With RPBE, we obtain for the (010) surface of SmCo2Ni2Sb [Cmmm] a RPBE molecular adsorption energy of CO of -1.51 eV.